formula; space group; case; theory; result
HoMgO3; Pnma; element: O; r2SCAN, harmonic; "minimum optical phonon frequency at q = 0 (r2SCAN, imaginary given as negative) 61 cm^-1; highest zone-centre mode frequency from r²SCAN, neglecting LO–TO splitting 588 cm^-1; lowest phonon frequency at cell-doubling wave vectors from r2SCAN (negative values denote imaginary modes) 54 cm^-1; r2SCAN imaginary soft-mode frequency (most negative value, 0 if none) 0 cm^-1; max. phonon freq. (r2SCAN) 600 cm^-1; average phonon frequency (r2SCAN) 314 cm^-1"
HoZrO3; Pnma; element: O; r2SCAN, harmonic; "minimum optical phonon frequency at q = 0 (r2SCAN, imaginary given as negative) -231 cm^-1; highest zone-centre mode frequency from r²SCAN, neglecting LO–TO splitting 575 cm^-1; lowest phonon frequency at cell-doubling wave vectors from r2SCAN (negative values denote imaginary modes) -212 cm^-1; r2SCAN imaginary soft-mode frequency (most negative value, 0 if none) -231 cm^-1; max. phonon freq. (r2SCAN) 580 cm^-1"